DFT results

| formula | case | method | remark | N 1s core-level shift (CLS) referenced to the same atom in the defect-free cell [eV] | initial-state N 1s binding energy shift relative to the same atom in the defect-free structure [eV] | final-state term of ΔEB(N 1s) relative to the same atom in the defect-free model [eV] |
|---|---|---|---|---|---|---|
| Si3N4 on Si(001) | N atom (bonded to 3 Si at 1.70 to 1.72 Å; 2.6 Å from the defect's centre; 2.1 Å into the amorphous Si3N4 from the interface) at interstitial H (charge -1; 1.1 Å into the amorphous Si3N4 from the interface) in a stack | PBEsol ΔSCF on HSE06 geometries | atoms' shifts narrowly missed their lab check; one small model of the interface | -0.39 | -0.39 | 0.00 |